Calculated properties

When an Ag(Sn) center in orthorhombic SnAg2Te2S [Cmc2_1, no. 36] (at the allowed chemical potentials that minimize its formation energy) is calculated with r2SCAN+rVV10 with HSE06 band edges (remark: further charges may be stable), the defect formation energy of the 0 charge state for E_F at the valence band edge is 1.54 eV, the defect formation energy of the -1 charge state for E_F at the valence band edge is 1.57 eV, the defect formation energy of the -2 charge state for E_F at the valence band edge is 1.94 eV and the defect formation energy of the -3 charge state for E_F at the valence band edge is 3.04 eV.